Within HSE06 ΔSCF on r2SCAN geometries, a hydroxyl's O at an O vacancy holding two H (charge +2) in In-Ga-Zn oxide (amorphous, 3:2:1 metal atomic ratio) (remark: a learned potential made the glass; without the cell's charged background, about 0.2 eV higher per unit of positive charge) is found to have a core-level O 1s binding-energy shift (relative to its element's mean in the defect-free film, mean over 8 sites) of 1.68 eV, a core-level O 1s binding-energy shift (relative to its element's mean in the defect-free film, lowest of 8 sites) of 1.00 eV, a core-level O 1s binding-energy shift (relative to its element's mean in the defect-free film, highest of 8 sites) of 2.03 eV, a core-level O 1s binding-energy shift (relative to its element's mean in the defect-free film, mean over the 3 sites where it's bonded to 2 In and 1 Ga) of 1.62 eV and a core-level O 1s binding-energy shift (relative to its element's mean in the defect-free film, mean over the 4 sites where it's bonded to 1 In and 1 Ga) of 1.89 eV.
Within BEEF-vdW on rescaled rev-vdW-DF2 geometries, Sc substituting for one Si atom at a depth of 0.5 Å in Si/Ti-terminated C54-TiSi2(131) (off-site relaxation of Sc, indices for a cell with a < b < c) (remark: the same calculation in rev-vdW-DF2 missed its lab check on pure metals; a host atom moved far off its site) is found to have a substitution energy (Sc taken from solid Sc, Si returned to solid Si) of -0.31 eV and a segregation energy (from the like site 4.6 Å deep, negative if this site is favored) of -1.37 eV.
Within r2SCAN on r2SCAN+rVV10 geometries, an F atom (bonded to P of the surface; one of 2 alike) of reacted NF3 (split into N (on In and P), 2 × F (on P) and F (on In)) on clean InP(110) (at a coverage of 0.68/nm²) (remark: other products may be lower) is found to have a Bader charge of F (ground state) of -0.84 e, a Bader charge of F (with the core hole, counting its charge) of -0.07 e, an adsorbate's gain of Bader electrons with the core hole (which overstates the charge transfer) of 0.18 and a range of the initial-state F 1s shifts over the like atoms (highest less lowest) of 0.08 eV.
Within r2SCAN meta-GGA, the (10-11) surface plane of tantalum nitride (TaN) [P-6m2, #187] (structure type: WC, slab: 17.2 Å, cell: 1×1 (relaxed), plane spacing at cut: 1.59 Å, terminations: Ta (one side) and N (other side)) (remark: r2SCAN probably overstates the clean faces' magnetism) is found to have a work function (on the side cut with Ta outermost) of 3.46 eV and a work function (on the side cut with N outermost) of 3.59 eV.
The reaction W-O + HCl → W-Cl + H-O of one molecule with one W-O bond in a-WO3 (minimum over the sampled bonds of this type) was studied in r2SCAN on r2SCAN+rVV10 geometries (remark: the same calculation in r2SCAN+rVV10 missed its lab check on reaction energies; a learned potential made the glass; its cells are open ones, with large voids; the search is unsure in glasses with a metal), where its reaction energy (from the free gas and the empty glass, negative if favourable) equals -1.05 eV.
Within DD-PBE0 on HSE06 geometries, the (C(Ge) + H(i)) complex in diamond-cubic Ge [Fd-3m, #227] (at the measured lattice, charge 0, spin 1/2, about C3v symmetry, nucleus: Ge with 4 Ge at 2.43 to 2.45 Å, 3.78 Å from the atom with the most spin, mean of 3 alike) is found to have a net spin on the atom (in its Voronoi cell) of 0.034 electrons.
Ga migration by the vacancy mechanism in Mo3Si [Pm-3n] (on Mo's site, paired with a vacancy of Mo, rich limits set by the pure elements or spontaneous vacancies, ignoring other compounds) was studied in RPBE on r2SCAN geometries (remark: the same calculation in r2SCAN missed its lab check; an upper bound; diffusion in real samples may be far faster), where its activation energy of diffusion with equilibrium vacancies (Mo-rich) equals 3.64 eV and its activation energy of diffusion with equilibrium vacancies (Si-rich) equals 3.24 eV.
Within transition-state theory on HSE06-D3(BJ)//r2SCAN+rVV10, the reaction Ta-O-H* + GaMe3 → Ta-O-GaMe2* + CH4 (next cycle's ligand exchange; following O-H* + TaCl5 → O-TaCl4* + HCl and then O-TaCl4* + H2O → O-TaCl3(OH)* + HCl and then O-TaCl3(OH)* + H2O → O-TaCl2(OH)2* + HCl and then O-TaCl2(OH)2* + H2O → O-TaCl(OH)3* + HCl and then O-TaCl(OH)3* + H2O → O-Ta(OH)4* + HCl; the grafted Ta is bonded to one O and one OH of the surface) on α-cristobalite SiO2(101) with 4.9 single silanols per nm² (1.63 nm² cell) (remark: r2SCAN+rVV10 missed its lab check on barriers; other bonds change too) is found to have a log10 of the rate of crossing the barrier in s⁻¹ (from the gas at 1 Torr, per free site, 100 °C) of 2.5, a log10 of the rate of crossing the barrier in s⁻¹ (from the gas at 1 Torr, per free site, 200 °C) of 1.9, a log10 of the rate of crossing the barrier in s⁻¹ (from the gas at 1 Torr, per free site, 300 °C) of 1.5, a log10 of the rate of crossing the barrier in s⁻¹ (from the gas at 1 Torr, per free site, 400 °C) of 1.2, a log10 of the rate constant of crossing the barrier in s⁻¹ (from the adsorbed state, 100 °C) of 3.0 and a log10 of the rate constant of crossing the barrier in s⁻¹ (from the adsorbed state, 200 °C) of 5.0.
the reaction Ir(CH2CHCH2)* + O* → Ir(CH2CHCH)* + OH* on Ir(100) was studied in rev-vdW-DF2, where its C-H distance in the transition state (breaking bond) equals 1.42 Å, its H-O distance in the transition state (forming bond) equals 1.19 Å, its magnitude of the transition state's imaginary frequency (rigid slab) equals 1279 cm-1, its net Bader charge on the adsorbate in the transition state equals -0.69 e and its zero-point correction to the forward barrier equals -0.17 eV.
The reaction Si-H* + BEt3 → Si-BEt2* + C2H6 (ligand exchange on a hydrogen-ended surface) on Si(100)-2×1 fully terminated by H–Si–Si–H dimers (1.18 nm² supercell) was studied in r2SCAN+rVV10, where its H-C distance at the transition state (a bond that the reaction forms) equals 1.45 Å, its B-Si distance at the transition state (a bond that the reaction forms) equals 2.21 Å, its Si-H distance at the transition state (a bond that the reaction breaks) equals 1.90 Å, its B-C distance at the transition state (a bond that the reaction breaks) equals 1.82 Å and its lower bound on the transition state's imaginary frequency equals 885 cm-1.
Cs_i in amorphous Si2N2O (EF halfway between the valence and conduction band edges) was studied in HSE06 on r2SCAN geometries (remark: not checked against measurements; a learned potential made the glass; the guest binds to a flaw of the glass in some cells), where its most stable charge state equals 1 e.
cleavage of Si2H6* into SiH3SiH2* and H* on CsCl-structured RuSi(110) with Ru/Si termination and 13.4 preadsorbed O per nm² (surface cell area 0.97 nm²) was studied in RPBE//rev-vdW-DF2 (remark: the layer has a lower arrangement that the search missed; the saddle has no imaginary mode on a rigid slab; the surface itself rearranges; may include a further rebuilding of the surface; any barrier to entering the layer is left out; DFT didn't follow the whole path), where its energy of the transition state relative to the gas-phase reactant equals 0.85 eV.
An O atom (bonded to 2 Ga and 1 Zn; 3.56 Å from the defect) at an O vacancy holding two H (charge 0; as two H on metals; the missing O was bonded to 2 Ga and 2 Zn; nearest metals Zn at 1.7 Å, Ga at 2.0 Å, Ga at 2.2 Å, Zn at 2.4 Å and Zn at 3.5 Å) in a-GaZnO (Ga:Zn = 2:1) was studied in LAK on r2SCAN geometries (remark: such values missed their lab check; a learned potential made the glass), where its quadrupole coupling C_Q of ¹⁷O equals 5.23 MHz.
Within PBEsol on HSE06 geometries, an O dangling bond (backed by one Ge) (charge -1; 4.4 Å into the amorphous GeO2 from the interface; nearest its centre are O at 0.0 Å, Ge at 1.7 Å and Ge at 1.9 Å) in a stack of GeO2/Ge(001) (model 2) (remark: atoms' shifts narrowly missed their lab check; one small model of the interface) is found to have an initial-state O 1s binding-energy shift caused by the defect (one atom 2.8 Å from the defect's centre) of -0.49 eV, an initial-state O 1s binding-energy shift caused by the defect (one atom 2.9 Å from the defect's centre) of -0.40 eV, an initial-state O 1s binding-energy shift caused by the defect (one atom 3.0 Å from the defect's centre, the lower in value of 2 sorts there) of -1.11 eV, an initial-state O 1s binding-energy shift caused by the defect (one atom 3.0 Å from the defect's centre, the higher in value of 2 sorts there) of -0.41 eV, an initial-state O 1s binding-energy shift caused by the defect (mean over 2 atoms 3.1 Å from the defect's centre) of -0.54 eV and an initial-state O 1s binding-energy shift caused by the defect (mean over 2 atoms 3.5 Å from the defect's centre) of -0.29 eV.
Within DFT (PBEsol), random substitution of tantalum by rhenium in Ta [Im-3m, #229] (N_defects/N_sites = 12.0/100) is found to have a root-mean-square displacement of the atoms from their lattice sites of 0.05 Å and a largest principal strain against the perfect crystal at equal volume (in any cell, uncertain by up to 2 points) of 0.3 %.
Within r2SCAN on r2SCAN+rVV10 geometries, a surface Zn atom (bonded to 3 O; 1.3 Å below the adsorbate-free surface's top heavy atom) beside reacted AlEt3 (split into C4H10Al (on O) and C2H5 (on Zn)) on hydroxylated wz-ZnO(0001) (5.6 μ-OH nm⁻²) (at a coverage of 0.92/nm²) (remark: the slab has an unscreened polarization field; other products may be lower) is found to have a Bader charge of Zn (ground state) of 1.24 e and a Bader charge of Zn (with the core hole, counting its charge) of 1.79 e.
Within ωB97M-V/SMD//B3LYP-D4 with no outer waters, aqueous-phase [Ag(C5H7O2)(OH)]− (linear, singlet, ligand bound by 1 C; ligand, in any protonation state: acetylacetonate) is found to have a Wiberg bond order from Ag to the ligand's C of 0.23 and a Wiberg bond order from Ag to hydroxide of 0.30.
the aqueous cleavage of the B-O bond of B(OH)2-OSi(OH)3 (a cluster model of borosilicate glass) by F⁻ (no further explicit waters, etchant at 1 mol/L, associative path) was studied in ωB97M-V/C-PCM//B3LYP-D4 (remark: this method missed its lab check; the change with temperature is unreliable; with so few waters the barrier may be far off), where its log10 of the Eyring rate per bond in s⁻¹ (80 °C, 1 mol/L of etchant) equals -0.7.
Zn(C2H5)(OH) + H2O → Zn(OH)2 + C2H6 (gas-phase protonolysis) was studied in CCSD(T)//ωB97X-D3(BJ), where its reaction enthalpy at 298 K equals -48.1 kJ/mol.
oxygen interstitial near the interface between orthorhombic Hf0.5Zr0.5O2(100) and amorphous SiO2 (5.6 Å into the orthorhombic Hf0.5Zr0.5O2 from interface 2, bonded to 2 Hf + 1 O at charge 0, bonded to 2 Hf + 1 Zr at charge -2) was studied in r2SCAN meta-GGA (remark: one site in one model; the same calculation in HSE06 missed its lab check), where its effective correlation energy U (charge -1) equals -0.74 eV.
Within rev-vdW-DF2, atomic I on CO-precovered Rh(111) (9.9 CO/nm²) (surface cell area 1.01 nm²) (remark: this method missed its lab check on clean surfaces) is found to have an adsorption energy (negative if bound) of -2.39 eV and a change in adsorption energy from the clean surface (positive if weaker) of 1.01 eV.
A Zn atom (with a share of the trapped electrons; neighbours O at 1.97, 2.02 and 2.18 Å; nearest metal Zn at 2.45 Å; 1.6 Å from the defect) at an O vacancy with one H 3.9 Å away (charge -1; as H on metal; the missing O was bonded to 1 Ga and 3 Zn; the metals nearest to the vacant site are Zn at 1.5 Å, Zn at 1.6 Å, Zn at 1.8 Å, Zn at 2.0 Å and Zn at 3.3 Å) in amorphous Ga-Zn oxide (Ga:Zn = 1:2) was studied in LAK ΔSCF on r2SCAN geometries (remark: not checked against measurements; a learned potential made the glass; metals trap two of the electrons, and in HSE06 such forms are almost never as stable as charge +1; without the cell's charged background, about 0.2 eV higher per unit of positive charge), where its core-level Zn 2p binding-energy shift (relative to its element's mean in the defect-free film) equals 0.22 eV.
Within RPBE//rev-vdW-DF2, hydrogen transfer from adsorbed C2H5 to the Si-terminated HfSi(210) surface (b < c < a setting) to form adsorbed C2H4 (remark: not checked against measurements) is found to have a reaction energy (each species adsorbed separately) of 0.25 eV.
Within HISS, the (Ga(Zn) + W(In)) complex in indium gallium zinc oxide (InGaZnO4) [P2/m, #10] (cation-ordered model, 6-fold O-coordinated In site, mean neighbour distance 2.19 Å, spin moment 1 μB at charge +3 and 2 μB at charge +2) (remark: the pair isn't bound at some charges; the carrier changes its orbital on the way; from an extrapolated curve; such barriers missed their lab check, and real ones can be far lower) is found to have a classical capture barrier from the configuration-coordinate curves (electron capture at charge +3) of 0.01 eV and a classical capture barrier from the configuration-coordinate curves (hole capture at charge +2) of 0.78 eV.